First-principles data

IrLaNdO6Rh [P21]; r2SCAN meta-GGA; K0 200 GPa
Mo4SiO8 [F-43m]; r2SCAN meta-GGA; K0 178 GPa
TbGaF4 [Cm]; r2SCAN meta-GGA; K0 45 GPa
Li2NiO4Pb [P4122]; r2SCAN+U; K0 108 GPa
Fe2Pd [P4/nmm]; r2SCAN meta-GGA; K0 174 GPa
skutterudite Ge3Ir2S3; r2SCAN+rVV10; K0 139 GPa
PbPdTi [P-4]; r2SCAN meta-GGA; K0 117 GPa
GeRe2O6 [P-31m]; r2SCAN meta-GGA; K0 294 GPa
Mo2O11V2 [Pmn21]; r2SCAN+U; K0 86 GPa
pyrostilpnite (Ag3S3Sb); r2SCAN+rVV10; K0 39 GPa
Zn4InO5(NO3) [P21]; r2SCAN+rVV10; K0 50 GPa
BaNa2O [P4/nmm]; r2SCAN meta-GGA; K0 18 GPa
FO5Zr4 [P-42m]; r2SCAN meta-GGA; K0 227 GPa
NdSnZn3 [I4mm]; r2SCAN meta-GGA; K0 75 GPa
BaCd4Li2 [I4/mmm]; r2SCAN meta-GGA; K0 33 GPa
2H-CuFeO2; r2SCAN+U; K0 159 GPa [measured: CuFeO2 (delafossite): bulk modulus 156 GPa (powder, 3rd-order Birch-Murnaghan fit to 10 GPa, high-pressure XRD)]
F2HKMg [P2/m]; r2SCAN+rVV10; K0 62 GPa
ScTi3Mo2C6 [R-3m]; r2SCAN meta-GGA; K0 276 GPa
CdO5Ti2 [Cmcm]; r2SCAN meta-GGA; K0 177 GPa
CaNi2O6Pd [Cmmm]; r2SCAN+U; K0 138 GPa
Ni2Sc2SnTe [P-4m2]; r2SCAN+rVV10; K0 110 GPa
As6Ca3Fe5Ga [P1]; r2SCAN meta-GGA; K0 61 GPa
CuGa2O4 [I41/amd]; r2SCAN+U; K0 188 GPa
F3K2MoNaO3 [R3]; r2SCAN+rVV10; K0 53 GPa